Calculated properties

We ran DFT-LDA on a tin atom occupying a tantalum lattice site in monoclinic lanthanum tantalate (25% Sn doping) and found that its net spin magnetization integrated over the cell is 0.984 μB and its highest spin moment of any atom is 0.137 μB.
When RhPt4Pd7 (P-3m1) is calculated with HSE06 hybrid DFT, the density of states within about 0.4 eV of the Fermi energy is 1.164 states/eV per atom.